Simulation summary

TiTaAl6 (P4/mmm), neutral Ta vacancy (V_Ta), 32-atom cell, from the pure elements
functional: WC
remark: doubtful: it includes the strain energy of another functional's geometry
ΔEf: 1.67 eV

TiVSi2 (Pmmm)
functional: PBEsol
DOS within ~0.4 eV of EF: 0.703 states/eV per atom

C (I41/amd), neutral C vacancy, under -1% of biaxial strain in the (001) plane, 32-atom cell, from the pure elements
functional: r2SCAN
remark: doubtful: it includes the strain energy of another functional's geometry
ΔEf: 6.49 eV
experiment: C (graphite, P63/mmc): vacancy formation energy 7 eV (experimental estimate)

HfZrO4 (Pc), (010) surface, 10.1 Å film
functional: PBEsol
mean nearest-neighbour (NN) spacing: 2.052 angstrom
distance between the top and bottom atomic planes of the slab: 9.258 angstrom
shortest interatomic distance: 1.959 angstrom

Ga5InN6 (P3m1), neutral N vacancy (V_N) (site 5 of 6), 48-atom cell
functional: PBE+D3
remark: doubtful
total spin moment ms of the cell: 0.500 Bohr magnetons
maximum spin magnetic moment on a single atom: 0.091 Bohr magnetons

ordered Si1.5Ge0.5N2O (P1)
functional: PBEsol
cell volume per atom: 12.4 Å3/atom

Hf4AlN3 (P63/mmc), Si replacing Al (Si_Al), 25% Si
functional: r2SCAN
DOS within ~0.4 eV of EF: 0.252 states/eV per atom

ordered Cd0.5Zn0.5O (R3m), (11-20) slab, 5.1 Å film
functional: PBEsol+D3
remark: doubtful: it includes the strain energy of another functional's geometry
surface energy γ: 1.21 J/m^2

Cd4HgS5 (I-4m2)
functional: Stillinger-Weber (force field)
softest optical mode frequency at q = 0 (negative if unstable): 58.13 cm-1

IrPtSi2 (Pmn21), As replacing Si (As_Si) (site 1 of 2), 1 in 16
functional: PBE
unit-cell parameter a: 3.609 angstrom
b: 5.479 angstrom
unit-cell edge length c: 6.068 angstrom
mean distance between the dopant and its 8 nearest neighbours: 2.650 angstrom
ΔV_atom/V_atom: 0.812 %

SrSnP (P4/nmm), (1 0 0) slab, 8.6 Å film
functional: r2SCAN
remark: doubtful: it includes the strain energy of another functional's geometry
surface energy γ: 0.76 J/m^2

TaIrSi (Pnma), Ru replacing Ir (Ru_Ir), 1 in 8
functional: PBEsol
DOS within ~0.4 eV of EF: 0.349 states/eV per atom

PbCdSSe (P3m1)
functional: r2SCAN
unit-cell parameter a: 4.064 angstrom
unit-cell edge length c: 6.996 angstrom
density ρ: 7.145 g/cm³
mean nearest-neighbour (NN) spacing: 2.855 angstrom
shortest interatomic distance: 2.751 angstrom

MgHgSe2 (P3m1), (11-20) surface, 8.5 Å film
functional: HSE06@PBE
calculated minimum direct energy gap: 2.325 eV

Sc2B2S5O (C2)
functional: MACE-MPA-0 (machine-learned potential)
Voigt–Reuss–Hill shear modulus: 27.65 GPa
Young's modulus (Voigt–Reuss–Hill average): 73.08 GPa
highest Gamma-point phonon wavenumber of the calculated cell: 1076 cm-1
enthalpy of mixing ΔH_mix from the R-3c end members ScBO3 and ScBS3: 53.73 meV per atom
VRH Poisson's ratio: 0.322
polycrystalline longitudinal sound velocity: 6.151 km/s

Zn3S2Se (P3m1), (11-20) surface, 7.7 Å film
functional: LDA
conduction band minimum below the vacuum level: 3.98 eV